Simulation summary

[r2SCAN+D3(BJ)] O3-nickel dioxide: calculated E_gap = 1.36 eV
[HLE16] GaB2P2Sb (P3m1, trigonal), (11-20) surface plane, 7.2 Å slab: conduction band minimum below the vacuum level = 5.28 eV
[DFT-HSE06] Ca3Ag2Zn7 (C2/m), neutral Ca vacancy (20-fold site), 36-atom cell: N(E) within ~0.4 eV of EF = 0.379 states/eV per atom
[DFT-PBEsol] PtSbSe (Pmn2_1, orthorhombic), (010) surface plane, 10.3 Å slab: γ_surf = 1.35 J/m^2
[OFR2] Ga5Al7 (C2/m, monoclinic): N(E) within ~0.4 eV of EF = 0.399 states/eV per atom
[DFT-PBEsol] HgZnSSe (Pm, monoclinic), (010) surface plane, 18.1 Å slab: E_vac − E_VBM = 5.47 eV
[HLE16] Ga2SSe2 (I4_1md, tetragonal), Ge-for-Ga substitution, sublattice concentration 1/12 (remark: doubtful): total magnetic moment per cell = 1.002 μB
[DFT-HSE06] Y3Ru2Zn (P4/mmm, tetragonal), (110) surface plane, 9.6 Å slab: calculated E_gap = 0.00 eV
[DFT-PBEsol] BeZnCd4Te6 (Cm): hole conductivity effective mass (directional harmonic mean) = 0.226 m₀, energy of mixing ΔE_mix (reference states: BeCd2Te3 and ZnCd2Te3, both in space group Cmc21) = 1.953 meV per atom
[DFT-r2SCAN] Nb8Al (Fmmm, orthorhombic), neutral vacancy on the Nb sublattice (next to 1 Al and 13 Nb), supercell of 36 atoms: N(E) within ~0.4 eV of EF = 1.030 states/eV per atom
[DFT-PBEsol] Pd3Sn2S2 (I2_13, cubic), Sb-for-Sn substitution, sublattice concentration 1/8: substitution energy E_sub = 0.29 eV
[PET-OMat-S (machine-learned potential)] Ta4MoSi3C8 (P3m1), N substituting for C (site 4 of 8), 1 in 24: substitution energy E_sub = -1.44 eV
[rVV10] V2CrS6 (C2/m, monoclinic), sheet, thickness 1 layer: ΔEf = -0.80 eV per atom
[MACE-MPA-0 (machine-learned potential)] Ti4AgAu3Zn8 (I4/mmm): Debye temperature from elastic wave velocities = 293.0 K
[MACE-MPA-0 (machine-learned potential)] Pt2Al (Pnma, orthorhombic), Ga-for-Pt substitution (site 1 of 2), sublattice concentration 1/16: substitution energy E_sub = 0.38 eV
[PBE0-1/3] Hf5S3Se7 (P3m1), Te substituting for S (site 1 of 3), 1 in 9: calculated widest DOS gap near the Fermi level EF = 2.338 eV, calculated energy gap between occupied and unoccupied states = 2.338 eV
[PBEsol+SOC] Bi2S3O12 (C2/c, monoclinic), P-for-O substitution (site 3 of 6), sublattice concentration 1/24: total magnetic moment per cell = 1 μB, largest single-site spin moment (m_max) = 0.386 μB, magnitude of the largest atomic orbital magnetic moment = 0.007 μB
[DFT-HSE06] K2NiF4-type dicalcium silicate (I4/mmm, tetragonal), (001) surface plane, 11.6 Å slab: calculated E_gap = 4.16 eV
[optB88-vdW] Cs2PdHgCl6 (I4/mmm, tetragonal), (100) surface plane, 7.4 Å slab: calculated E_gap = 1.67 eV
[SevenNet-l3i5 (machine-learned potential)] Ca3Pt4Ga2 (C2/m, monoclinic), (001) surface plane, 16.9 Å slab: γ_surf = 0.76 J/m^2
[MACE-MPA-0 (machine-learned potential)] Li2MnI5 (Cm), neutral Li vacancy, 32-atom cell, from the pure elements: ΔEf = 2.58 eV
[HSE06+D3] RhTeBr (C2/m): calculated minimum direct energy gap = 1.561 eV
[DFT-PBEsol] ordered MgSe0.5Te0.5 (P3m1, trigonal), (11-20) surface plane, 11.0 Å slab: E_vac − E_VBM = 5.87 eV
[r2SCAN+SOC] WPt5 (Cmmm, orthorhombic), (100) surface plane, 7.8 Å slab: N(E) within ~0.2 eV of EF = 0.807 states/eV per atom